r²SCAN predicts that HfAg3S4 in P-43m, cubic has a density of states within about 0.4 eV of the Fermi energy of 0.685 states/eV per atom.
WC predicts that the (110) surface of Mg2Pd3Zn in P4/mmm (8.4 Å film) (remark: doubtful) has a density of states within about 0.2 eV of the Fermi energy of 0.362 states/eV per atom.
HSE predicts that Zn4In4PO9 in Cm (close pair) has a theoretical largest spacing between adjacent energy levels near the Fermi level of 0.901 eV and a theoretical HOMO-LUMO energy gap ΔEHL of 0.901 eV.
MACE-MPA-0 (machine-learned potential) predicts that the (11-20) surface of KIrS2 in R-3m (5.6 Å film) has a surface energy of 0.72 J/m².
TASK predicts that a (100)-oriented surface of GaAl4N5 in I-4, tetragonal (thickness t = 7.0 Å) has an ionization energy of 5.70 eV.
LDA gives a neutral Mo vacancy (next to 6 S) in NbMo3S7Se in Cm (24-atom cell, from the pure elements) (remark: doubtful: it includes the strain energy of another functional's geometry) a ΔEf of 5.48 eV.
PET-OMAD-S (machine-learned potential) gives Mg2ZrIr3 in Cmmm, orthorhombic a K0 of 170 GPa.
HISS predicts that a (010)-oriented surface of SrCa4S5 in C2/m, monoclinic (thickness t = 8.1 Å) has a conduction band minimum below the vacuum level of 1.71 eV.
PET-OMat-S (machine-learned potential) gives a (110)-oriented surface of MgHfNiZn in F-43m, cubic (thickness t = 4.4 Å) a surface energy of 1.27 J/m².
WC gives the (010) surface of TiSiGe in Fdd2 (4.3 Å film) a theoretical E_gap of 0.00 eV.
LDA predicts that a nanosheet of Ti2PS2 in R-3m, rhombohedral (3L) has a vacuum work function of 5.82 eV.
PET-OMAD-S (machine-learned potential) predicts that the neutral La self-interstitial (La(i)) in Mg2LaZn4 in I4/mmm, tetragonal (28-atom cell, μi = μi(pure element)) has a ΔEf of 4.49 eV.
HSE12 gives Ta on the Mo site (Ta(Mo)) (site 3 of 3) in TiMo3S7Te in P3m1, trigonal (substitution level 1/9) a total magnetic moment per cell of 2.994 Bohr magnetons and a maximum spin magnetic moment on a single atom of 0.578 Bohr magnetons.
PET-MAD-S 1.6 (machine-learned potential) predicts that a neutral Hf vacancy (site 2 of 3) in Hf3Zr2N5 in Cm (30-atom cell, from the pure elements) has a ΔEf of 2.49 eV.
r²SCAN predicts that a slab cut parallel to the (11-20) plane of KYbS2 (approx. thickness 8 Å, Cs instead of the outermost K) (remark: 4f levels left out) has a conduction band minimum below the vacuum level of 1.60 eV.
GGA-PBEsol predicts that ScCo2Ga3 in Cmcm, orthorhombic has a formation energy from the elements of -0.47 eV atom⁻¹.
LAK predicts that the (001) surface of SnO2 in Fd-3m (11.2 Å film) (remark: doubtful: it includes the strain energy of another functional's geometry) has a surface energy of 1.08 J/m².
PET-OMAD-S (machine-learned potential) predicts that MgCuAs in P6_3mc, hexagonal has a formation energy from the elements of -0.34 eV atom⁻¹.
MACE-MPA-0 (machine-learned potential) gives a neutral Cr vacancy (site 4 of 4) in KCr3S5 in C2/m (36-atom cell, from the pure elements) (remark: not the ground state) a ΔEf of 2.81 eV.
HSE predicts that a neutral Ti vacancy in a sheet of TiSnS3Se (36-atom cell, from the pure elements) (remark: doubtful: it includes the strain energy of another functional's geometry) has a ΔEf of 4.87 eV.
r²SCAN gives a (001)-oriented surface of PtAu5Cu6 in Immm, orthorhombic (thickness t = 11.8 Å) an average distance from each atom to its closest neighbor of 2.644 Å, a distance between the top and bottom atomic planes of the slab of 9.994 Å and a smallest interatomic separation of 2.594 Å.
GGA-PBEsol gives Br on the O site (Br(O)) (4-fold site) in T′-lanthanum copper oxide in I4/mmm, tetragonal (with 5% bromine) an a-axis lattice constant of 4.024 Å, a unit-cell parameter c of 12.59 Å, an average distance from the dopant site to its 4 nearest neighbors of 2.740 Å and a relative change in volume per atom of 3.942 %.
SevenNet-0 (machine-learned potential) predicts that C substituting for N (site 2 of 2) in Ga7N2P3As2 in P1 (1 in 4) has a substitution energy E_sub of 1.34 eV.
HSE predicts that a neutral N vacancy (site 1 of 4) in Sn3Si3N8 in C2 (28-atom cell, from the pure elements) has a ΔEf of 2.13 eV.